Simulation summary

## In dangling bond (backed by two P and one O) with Si in place of the In near the interface of Al2O3 on In-terminated InP(001), 0.4 Å into the InP from interface 1, the upper cation-terminated (001) face of InP against Al2O3
HISS results
remark: one site in one model; shallow levels aren't counted; the defect moves or rebonds away from this site
stable charge state at the VBM of InP: 2 e
thermodynamically stable charge state at EF = E_CBM in InP: 0.00 e